Calculated properties

Calculations on GaAlPSb (R3m) with MACE-MPA-0 (machine-learned potential) yield a G_VRH of 29.60 GPa, a Hill-averaged Young's modulus of 77.13 GPa, a C11 of 108.9 GPa, a C12 of 45.40 GPa, a C13 of 39.59 GPa and a C33 of 120.0 GPa. With LDA, we obtain for Mo4Se3Te5 (Pm) (remark: doubtful) a conduction-band effective mass of 0.53 m_0.